DFT results

| Compound | Symmetry | Method | Result |
|---|---|---|---|
| Al$_{3}$AgLa$_{3}$Ge$_{2}$ | P$\bar{6}$2m | r2SCAN | field gradient Vzz (La) 5.66 ×10²¹ V/m²; field gradient's asymmetry (La) 0.03; quadrupole coupling size (La) 28.2 MHz; highest NQR line (La) 6.04 MHz; field gradient Vzz (Ag) -3.51 ×10²¹ V/m²; field gradient's asymmetry (Ag) 0.00 |
| AlGaZn$_{3}$Se$_{6}$ | R3 | r2SCAN | field gradient Vzz (Zn) -3.94 ×10²¹ V/m²; field gradient's asymmetry (Zn) 0.43; quadrupole coupling size (Zn) 11.6 MHz; highest NQR line (Zn) 3.37 MHz; field gradient Vzz (Ga) 1.44 ×10²¹ V/m²; field gradient's asymmetry (Ga) 0.00 |
| BeB$_{2}$H$_{8}$ | C2/c | r²SCAN+rVV10 | field gradient Vzz (Be) -0.25 ×10²¹ V/m²; field gradient's asymmetry (Be) 0.50; quadrupole coupling size (Be) 0.316 MHz; highest NQR line (Be) 0.165 MHz; field gradient Vzz (B) -1.00 ×10²¹ V/m²; field gradient's asymmetry (B) 0.78 |
| Sc$_{2}$Sr$_{3}$Ge$_{3}$O$_{12}$ | Ia$\bar{3}$d | r2SCAN | field gradient Vzz (Sr) -7.37 ×10²¹ V/m²; field gradient's asymmetry (Sr) 0.50; quadrupole coupling size (Sr) 54.4 MHz; highest NQR line (Sr) 8.88 MHz; field gradient Vzz (Sc) 2.44 ×10²¹ V/m²; field gradient's asymmetry (Sc) 0.00 |